## VSb<sub>2</sub> deposited on GaN(10-10)
r2SCAN with HSE06 band edges results
remark: this method failed its lab check
n-type barrier height: 0.74 eV
p-type barrier height: 2.41 eV

## Ba<sub>2</sub>CaWO<sub>6</sub>(110) [I4/m] with a ZrTe<sub>3</sub>(001) [P2<sub>1</sub>/m] overlayer
r2SCAN+rVV10 results
closest atomic contact across the interface: 2.23 Å
interface dipole potential step ΔV: 1.72 eV

## AlInP<sub>2</sub>(001) [P-4m2] [zincblende (100)] on an AlAs(100) [F-43m] substrate, fit 2
r2SCAN+rVV10 with dielectric-dependent hybrid r2SCAN band edges results
remark: not checked against measurements
VBO (film relative to the substrate): -0.08 eV
CBO (film relative to the substrate): 0.05 eV

## Zr<sub>3</sub>Si<sub>2</sub> deposited on Si(001), with interfacial Be
r2SCAN with HSE06 band edges results
remark: this method failed its lab check
n-type barrier height: 0.35 eV
p-type barrier height: 0.76 eV